First-principles data

BeCN2, (100) film, about 9 Å thick (on the ordered crystal's own axes), with Si for the outermost C / r2SCAN / electron affinity: 4.48 eV
Cd$_{2}$Zn$_{4}$SSe$_{5}$ (space group Cm), Al incorporated on the Zn sublattice (AlZn) (site 4 of 4), 1 out of 12 / GAM (remark: doubtful: it includes the strain energy of another functional's geometry) / ΔE$_{sub}$: 1.53 eV
Zr$_{4}$Rh$_{4}$InGa$_{3}$ (space group Imm2) / MVS / N(E) within ~0.4 eV of E$_{F}$: 0.689 states/eV per atom
Ti3AlO (space group Cmcm) / SevenNet-0 (machine-learned potential) / K$_{0}$: 122 GPa